At the RPBE level, Ti at the Σ3 (111)[1-10] symmetric tilt grain boundary in bcc Mo (one solute atom per 0.69 nm²) (remark: only its sign in r2SCAN was checked against measurements) shows a solute-induced change in the work of separation per solute atom in the Rice-Wang model, lowest-energy site on either fracture surface (negative = embrittling) of -0.21 eV. According to PBEsol, Zn at the Σ5 (310)[001] symmetric tilt grain boundary in fcc Cu (one solute atom per 0.81 nm²) (remark: only its sign in r2SCAN was checked against measurements) has a solute-induced change in the work of separation per solute atom in the Rice-Wang model, lowest-energy site on either fracture surface (negative = embrittling) of -0.17 eV. According to RPBE, O at the Σ7 (0001) twist GB in hcp Ru (one solute atom per 1.33 nm²) (remark: only its sign in r2SCAN was checked against measurements) has a solute-induced change in the work of separation per solute atom in the Rice-Wang model, lowest-energy site on either fracture surface (negative = embrittling) of -3.08 eV.